Calculated properties

We ran AM05 on tetragonal FNSrZn (100) [P4/nmm, No. 129] (5.5 Å thick film) and found that its computed band gap is 1.0 eV.
We ran AM05 on orthorhombic ordered Ti2Sn0.5Ge0.5O6 [C222, No. 21] and found that its energy of formation is -2.5 eV/atom.
When o-HfO2 (100) [Pca21, No. 29] (10.5 Å thick film) is calculated with PBE, the mean distance to the nearest neighbour is 2.023 Å, the distance between the film's outermost nuclei is 10.30 Å and the shortest distance between two atoms is 1.978 Å.
We ran PBEsol on a V(Mg)[0] center in trigonal AlInMgN4Ti [P3m1, No. 156] (32-atom supercell, elemental reference states) and found that its defect formation energy is 5.1 eV.
We ran MACE-MPA-0 (machine-learned potential) on orthorhombic AlGaNP [Pmn21, No. 31] and found that its volume is 16 Å³/atom.
We ran PBEsol on a sheet of HfSnS2SeTe (remark: doubtful) and found that its work function is 5.3 eV.
We ran optB88-vdW on a sheet of W4S3O5 [Cm] (2 layers) (remark: doubtful) and found that its ionization energy is 4.9 eV.
We ran PBE on orthorhombic ordered Hf0.25Zr0.75O2 [Pmm2, No. 25] and found that its lattice constant a is 3.617 Å, its lattice constant b is 7.233 Å and its lattice constant c is 5.278 Å.
We ran PBEsol on trigonal Mg2O3Zn (11-20) [P-3m1, No. 164] (7.5 Å thick film) and found that its surface energy is 2.1 J/m2.
We ran vdW-DF-cx on CuAu-type NiPt (110) (13.3 Å thick film) and found that its work function is 5.1 eV.
We ran PBE on hexagonal LuOs2 [P63/mmc, No. 194] and found that its volume is 17 Å³/atom.
We ran PBE0 on Al substituting for Si in willemite-II Si3N4 [I-43d] (8.33% Al) and found that its computed gap between filled and empty levels is 0.000 eV, its net spin moment of the cell is 1 μB and its largest spin moment on one atom is 0.073 μB.
When tetragonal Al4PdZn [I422, No. 97] is calculated with PET-OMat-S (machine-learned potential) (remark: without LO-TO splitting), the top optical phonon is 300 cm-1.
We ran PET-OMat-S (machine-learned potential) on monoclinic ordered FePS1.5Se1.5 [Cm, No. 8] (remark: doubtful: it includes the strain energy of another functional's geometry) and found that its energy of formation is -0.2 eV/atom.
We ran LDA on a sheet of Sn2SeTe [C2/m] (2 layers) and found that its electron affinity is 3.9 eV.
We ran PBE on cubic GaLi2Rh [F-43m, No. 216] and found that its density of states within about 0.2 eV of the Fermi level is 0.328 states/eV per atom and its mean Fermi velocity is 7.814 10⁵ m/s.